First-principles data

| formula | case | functional | remark | result |
|---|---|---|---|---|
| α-quartz SiO2 | B_{i}, global-minimum configuration found for each charge state | r²SCAN | not checked against measurements | V_rel (q = -1, EF = VBM) 29.3 Å³; relaxation volume for q = -1, EF at the CBM 14.4 Å³; dE_f/dε_∥ ((001) biaxial strain, tension positive, charge state -1, EF = E_VBM) -149 meV/%; dE_f/dε for uniaxial stress ∥ [100] (ε > 0 in tension, q = -1, EF = E_VBM, min. over orientations) -105 meV/%; max. dE_f/dε over orientations (uniaxial stress ∥ [100], tensile ε > 0, q = -1, EF = E_VBM) -35 meV/% |
| anatase (TiO2) | Al_{Ti}-H_{i} complex, global-minimum configuration found for each charge state | DD-r²SCAN | not checked against measurements | relaxation volume ΔV_rel of the 0 charge state -1.9 Å³; biaxial strain coefficient of the formation energy, (001) plane, tensile strain positive, charge state q = 0 -3 meV/%; minimum ∂E_form/∂ε over orientations, uniaxial tension along [100] with lateral relaxation, charge state 0 -9 meV/%; dE_f/dε for uniaxial stress ∥ [100] (ε > 0 in tension, q = 0, max. over orientations) 6 meV/% |
| Si | substitutional vanadium, global-minimum configuration found for each charge state | HSE06 | the spin is unsure | relaxation volume ΔV_rel of the 0 charge state 6.0 Å³; min. slope of formation energy vs. (001) biaxial tensile strain across orientational variants of the defect, charge 0 -62 meV/%; (dE_f/dε_∥)_max over orientations, (001) biaxial strain, tension positive, q = 0 -16 meV/%; minimum ∂E_form/∂ε over orientations, uniaxial tension along [110] with lateral relaxation, charge state 0 -29 meV/%; dE_f/dε for uniaxial stress ∥ [110] (ε > 0 in tension, q = 0, max. over orientations) -7 meV/% |
| GaN | F_{N}-O_{N} complex, global-minimum configuration found for each charge state | HSE06 | not checked against measurements | V_rel (q = +1, EF = VBM) 6.1 Å³; relaxation volume for q = +1, EF at the CBM 12.2 Å³; dE_f/dε_∥ ((001) biaxial strain, tension positive, charge state +1, EF = E_VBM) -208 meV/%; dE_f/dε for uniaxial stress ∥ [100] (ε > 0 in tension, q = +1, EF = E_VBM, min. over orientations) -81 meV/%; max. dE_f/dε over orientations (uniaxial stress ∥ [100], tensile ε > 0, q = +1, EF = E_VBM) -50 meV/% |